Crystal  Space group  lab value  Method  Result
Cs3TaS4  I-43m, cubic  -  DD-r²SCANH with spin-orbit coupling  excess of the least direct gap over the band gap by DD-r2SCANH 0.00 eV
GdNi4Cd  F-43m, cubic  -  r²SCAN  density 9.79 g/cm³; energy above competing phases -28 meV/atom; cohesive energy 4.24 eV/atom; states at Fermi level 0.45 per eV per atom
rhombohedral perovskite cesium germanium iodide  -  band gap 1.6 eV  HSE  computed band gap 1.03 eV
TaRu2B  Fm-3m, cubic  -  r²SCAN  volume 13.0 Å³ per atom
Na3TeF  Pm-3m, cubic  -  GGA-PBE  density 3.37 g/cm³; cohesive energy 3.01 eV/atom
PbHfF6  R-3, rhombohedral  -  GGA-PBE  formation energy -3.19 eV per atom
RbAuF6  P42/mcm  -  r²SCAN  volume 18.2 Å³ per atom
Dy4Te3S4  C2/m, monoclinic  -  r²SCAN  density 6.32 g/cm³
LiFe4AlO8  R3m, rhombohedral  -  r²SCAN  density 4.51 g/cm³; cohesive energy 5.32 eV/atom
lead bromide  P4/nmm, tetragonal  PbBr2 (Pnma): cohesive energy 2.4 eV per atom; PbBr2 (orthorhombic, Pnma): density 6.69 g/cm³ (298 K)  r²SCAN+rVV10  density 6.70 g/cm³; cohesive energy 2.99 eV/atom
Cs2AgTaS4  P-1, triclinic  -  HSE  computed band gap 3.19 eV
Li2SnTe2  P-3m1  -  HSE  computed least direct gap 1.63 eV
VZnAl2  P4/mmm, tetragonal  -  r²SCAN  density 5.03 g/cm³; cohesive energy 3.54 eV/atom
Tl2HgO2  P2_1/c, monoclinic  -  rev-vdW-DF2  magnetic moment 0.00 μB per atom
Mg3Au5  Cmmm, orthorhombic  -  r²SCAN  formation energy -0.50 eV per atom
LiCaPt2Cd  Pmmn, orthorhombic  -  r²SCAN  computed band gap 0.00 eV